Simulation summary

| Compound | Symmetry | System | Functional | Remark | Result |
|---|---|---|---|---|---|
| reaction Mo(PhEt)2* → Mo(PhEt)* + PhEt* on Mo(110) precovered with 9.1 NH per nm² | - | 1.75 nm² cell, PhEt: ethylbenzene | harmonic transition-state theory on rev-vdW-DF2 | this method missed its lab check on clean surfaces' barriers; the layer has a lower arrangement that the search missed; the path may rise further; only an estimate, as no saddle converged; may be too fast, as any rise to the separated fragments isn't counted | log10(reaction probability per collision from the gas) at 300 °C, site blocking by the layer ignored -10.7 |
| C | Fd-3m | Mo on C's site, charge +2, Mo relaxed off the site, no free-carrier scattering | r2SCAN + T-matrix and Boltzmann transport | this method missed its lab check on dopants that give free carriers | lattice thermal conductivity at 300 K for a defect concentration of 1 × 10¹⁷ cm⁻³ 2300 W/(m K); κL at 300 K with 1 × 10¹⁸ defects/cm³ 2080 W/(m K); lattice thermal conductivity κl (300 K, 1e19 defects/cm³) 1260 W/(m K); κL at 300 K with 1 × 10²⁰ defects/cm³ 397 W/(m K) |
| adsorbed WOF4 on tetragonal WSi2(112) (Si termination, 5.6 I/nm² preadsorbed) | - | surface cell area 1.24 nm² | r2SCAN+rVV10//rev-vdW-DF2 | the same calculation in rev-vdW-DF2 missed its lab check on clean surfaces; the surface itself rearranges; the layer has a lower arrangement that the search missed; may include a further rebuilding of the surface | E_ads (negative if bound) -0.55 eV |
| near-interface V_C at SiO2/4H-SiC(1-100) | - | 2.0 Å into the 4H-SiC from interface 1, at a site bonded to 4 Si, Fermi level at the VBM of 4H-SiC, against graphite | r²SCAN | one site in one model; not checked against measurements | ΔEf, charge state 0 4.74 eV; ΔEf, charge state -1 7.18 eV; ΔEf, charge state -2 9.70 eV |
| gaseous Re(CH3N(CH3)NH)Cl4 | - | - | ωB97M-V//ωB97X-D3(BJ) | the singlet is spin-contaminated, so the true gap may be twice this; strong spin-orbit coupling is left out | ΔEST (singlet minus triplet) 55.5 kJ mol⁻¹ |
| ordered Hf0.5Zr0.5O2 | Pc | Mg-vacancy pair (MgHf–VO), polar orthorhombic phase, Hf and Zr in alternate (001) planes, charge -1, spin 1/2, on the O site with 2 Hf and 1 Zr at a mean 2.11 Å, about C1 symmetry, nucleus: Zr with 7 O at 2.04 to 2.28 Å, 3.54 Å from the atom with the most spin | PBEsol on HSE06 geometries | the isotropic part is numerically unsure by about 3 MHz; the isotropic part lacks core polarization | isotropic ⁹¹Zr HFCC -13.9 MHz |
| CH3CH(CH3)OH(ad) → CH3CH(CH3)O(ad) + H(ad) on EtCp/Rh(111) (EtCp precoverage 1.9 × 10¹⁴ cm⁻²) | - | surface cell area 1.57 nm² | RPBE//rev-vdW-DF2 | - | barrier height from the adsorbed reactant to the transition state 0.82 eV |
| vanadium aluminium carbide | P6_3/mmc | Os diffusion via vacancies, Al-site substitutional–vacancy pair, vacancy also on the Al site | optB86b-vdW on r2SCAN geometries | the same calculation in r2SCAN missed its lab check | extrinsic diffusion activation energy (fixed vacancy concentration) 1.28 eV |
| disilicon dinitride oxide | Cmc2_1 | Ni at the Si position (NiSi), charge -2, spin 1, about C1 symmetry, nucleus: Si with 1 O at 1.64 Å and 3 N at 1.65 to 1.76 Å, 3.16 Å from the atom with the most spin | DD-PBE0 on HSE06 geometries | - | ∫(ρ↑ − ρ↓) dV over the atom's Voronoi cell 0.004 electrons |
| Aurivillius-phase SrBi2Ta2O9 | Cmc21 | Ce on Sr's site | DD-RSH-CAM | not checked against measurements | ZPL (e⁻ capture at q = +2) 2.44 eV; Franck-Condon shift dFC for capture of an electron by a center of charge +2 1.30 eV; mean energy of the phonons coupled to electron capture by a center of charge +2 67 meV; lower limit on the Huang–Rhys factor for electron capture by a center of charge +2 19.5; classical barrier height Eb for radiationless electron capture at defect charge +2 0.25 eV; PL band maximum ħω_max for radiative capture of a CBM electron in charge state +2 1.14 eV |
| α-cristobalite SiO2(101) with 4.9 single silanols per nm² | - | reaction O-H* + SiCl4 + pyridine → O-SiCl3* + pyridine·HCl (first ligand exchange), 1.63 nm² cell | HSE06-D3(BJ)//r2SCAN+rVV10 | - | theoretical electronic gap of the thin slab model with its surface states prior to the reaction step 7.75 eV; E_HOMO − E_vac of the slab before the reaction step -9.19 eV; position of the initial slab's lowest empty electronic state relative to E_vac -1.44 eV; theoretical thin-slab band gap including surface states after the reaction and removal of any gaseous product 7.54 eV; highest occupied level of the slab relative to the vacuum level after the reaction and removal of any gaseous product -9.03 eV; lowest unoccupied orbital energy of the slab on the vacuum scale after the step, once any gaseous product has left -1.49 eV |
| bare GaAs(110) surface | - | C atom (in C6H14N; bonded to H, N and 2 C; one of 2 alike) of the adsorbed product of the step SiH3(NiPr2) → SiH3* + NiPr2*, coverage 0.74 × 10¹⁴ cm⁻² | r2SCAN ΔSCF on r2SCAN+rVV10 geometries | its lab check passed, but had no case like this; the product may have lower forms | binding energy Eb of the carbon 1s level with respect to the vacuum level of the surface without adsorbates (calibrated to one measured line) 289.79 eV |
| SiHCl3* → SiCl3* + H* on Ni/Si-terminated NiSi(111) with 1.7 preadsorbed CH2CHCH2 per nm² | - | surface cell area 1.16 nm² | harmonic transition-state theory on r2SCAN+rVV10//rev-vdW-DF2 | the same calculation in rev-vdW-DF2 missed its lab check on clean surfaces' barriers; may be too fast, as any rise to the separated fragments isn't counted | log10 of the forward rate coefficient in s⁻¹ at 200 °C 10.8; log10 of the forward rate coefficient in s⁻¹ at 300 °C 11.0; log10 of the forward rate coefficient in s⁻¹ at 400 °C 11.1 |
| monoclinic ZrO2 | P21/c | Hf on Zr's site next to N on O's site, charge +2, spin 1/2, on the O site with 3 Zr at a mean 2.09 Å, about C1 symmetry | DD-PBE0 on HSE06 geometries | - | spin population summed over all Hf atoms 0.00 electrons; spin population summed over all N atoms 0.77 electrons; spin population summed over all O atoms 0.23 electrons; spin population summed over all Zr atoms 0.01 electrons |
| hydrogen interstitial defect in a-Ga-Zn-O, Ga/Zn = 1/1 | - | independent structural model 4 with 162 atoms | r2SCAN + transition-state theory | a learned potential made the glass; the activation energy is too high, to judge by measurements | activation energy for defect diffusion (charge +1, 100–400 °C) 0.97 eV; log10 of the diffusion prefactor in cm²/s (charge +1, 100 to 400 °C) -2.1 |
| HfO2/SiO2/strained-Si0.75Ge0.25(001) stack (Si in-plane lattice parameter) | - | added Al atom (bonded to 1 O at 1.69 Å and 2 Ge at 2.36 to 2.38 Å; 0.7 Å into the Si0.75Ge0.25 from the Si0.75Ge0.25/SiO2 interface at the channel's lower face) at a Si dangling bond (backed by two Ge and one O) with Al in place of the Si (charge 0; 0.7 Å into the Si0.75Ge0.25 from the Si0.75Ge0.25/SiO2 interface at the channel's lower face) in a stack | r2SCAN ΔSCF on HSE06 geometries | atoms' shifts narrowly missed their lab check; one small model of the interface; the alloy is an ordered stand-in | Al 2p core-level energy below the Si0.75Ge0.25 valence band maximum, with one-point calibration to experiment 73.49 eV |